Calculated properties

Compound, Case, Functional, Remark, Result
"β-Si3N4(0001) with 6.0 OH and 6.0 NH per nm², carrying the product of O-H* + Ru(PhEt)(Et-chd) → O-Ru(PhEt)(Et-chd·H)*", "reaction Ru(PhEt)(Et-chd·H)* + H2 → RuH(PhEt)(Et-chd·H)* + H* (with that H on an atom that held the fragment), supercell area of 1.50 nm²", r2SCAN+rVV10, "a product has no bond to the surface, and might desorb; other bonds change too; the slab has a lower form", "length of the H-O bond created by the reaction, measured in the product 0.99 angstrom; length of the Ru-H bond created by the reaction, measured in the product 1.59 angstrom"
"hydroxylated m-ZrO2(-111) with 4.5 nm⁻² bridging OH, after O-H* + MoOF4 → O-MoOF3* + HF", "reaction MoOF3* + H2 → MoHF3(OH)*, supercell area of 1.33 nm²", r2SCAN+rVV10, -, "length of the H-O bond created by the reaction, measured in the product 0.96 angstrom; length of the Mo-H bond created by the reaction, measured in the product 1.68 angstrom"
"amorphous MoO3 with 4.1 OH per nm² (a model of molybdenum's native oxide), carrying the product of Ru(chd)(CO)3 → Ru(chd)(CO)2* + CO", "reaction Ru(chd)(CO)2* + H2 → RuH(chd)(CO)2* + H* (with that H on an atom that held the fragment), 1.46 nm² cell", r2SCAN+rVV10, one patch of a glass that a learned potential made; the precursor's own reaction is doubtful, "length of the H-O bond created by the reaction, measured in the product 0.97 angstrom; length of the Ru-H bond created by the reaction, measured in the product 1.61 angstrom"
amorphous TiO2 (OH density 4.1 nm⁻²) bearing the surface product of Mo(C6H6)2 → Mo(C6H6)* + C6H6, "reaction Mo(C6H6)* + H2 → MoH(C6H6)* + H* (with that H on an atom that held the fragment), supercell area of 1.46 nm²", r2SCAN+rVV10, one patch of a glass that a learned potential made; the precursor's own reaction is doubtful; the reference surface relaxed to a lower form, "length of the H-O bond created by the reaction, measured in the product 0.96 angstrom; length of the Mo-H bond created by the reaction, measured in the product 1.72 angstrom"